GGA-PBEsol predicts that ordered GaP0.25As0.75 in Pc, monoclinic has a formation enthalpy of -0.33 eV per atom.
As measured, SnO2 (P42/mnm) has a formation enthalpy of -577.6 kJ/mol (298 K). PBE+D3 gives stannic oxide (SnO2) in Imma, orthorhombic (remark: doubtful: it includes the strain energy of another functional's geometry) a formation enthalpy of -1.33 eV per atom.
r²SCAN gives CaTiO2S in P4/mmm, tetragonal a volume per atom of 14.8 Å3/atom.
GGA-PBEsol predicts that LiSrIn3P4 in P-43m has a bulk modulus K of 53 GPa.
PBE0@PBE gives KAlSiO4 in P31c a calculated lowest direct bandgap of 7.133 eV.
mBJ predicts that Cd2Zn5O7 in R3m has a hole eff. mass (directional harmonic avg.) of 1.249 m_0.
SevenNet-0 (machine-learned potential) predicts that Li2TaPO6 in R-3, rhombohedral has a lowest q = 0 optical phonon frequency ν_opt (minus sign if imaginary) of 125.0 cm-1.
LDA gives half-Heusler ErNiSb in F-43m, cubic a magnetic moment of 0.92 μB/atom.
LDA gives In3GaSe2S2 in R3m (-1.5% biaxial strain in the (0001) plane, other dimensions held) an electron effective mass m* of 0.10 m_0.
r²SCAN gives Fe3Mn in P4/mmm, tetragonal a magnetic moment of 2.04 μB/atom.
GGA-PBEsol predicts that Co2Ni3Cu2 in Cm (+0.8% uniaxial strain along [001]) has a calculated band gap of 0.00 eV.
LDA gives NbTiC2 in R-3m a volume per atom of 10.3 Å3/atom.
MACE-MPA-0 (machine-learned potential) gives ordered Hg0.5Zn0.5S in P3m1, trigonal a G_VRH of 20.85 GPa, an isotropic Young's modulus in the Voigt–Reuss–Hill (VRH) scheme of 55.73 GPa, a stiffness matrix element C11 of 81.95 GPa, a stiffness matrix element C12 of 44.50 GPa, a stiffness matrix element C13 of 37.29 GPa and a stiffness matrix element C33 of 110.3 GPa.
GGA-PBE predicts that KLiH2O2 in Pm (-1% biaxial strain in the (100) plane) has a volume per atom of 13.3 Å3/atom.
GGA-PBEsol gives ordered In0.25Ga0.5Sc0.25N in P3m1, trigonal (uniaxially strained by -0.5% along [0001]) (remark: without LO-TO splitting) a highest optical phonon frequency at Γ of 680 cm-1.
BLYP gives Ta2NbP3 in Ima2, orthorhombic (remark: doubtful) a N(E) within ~0.4 eV of EF of 0.368 states/eV per atom.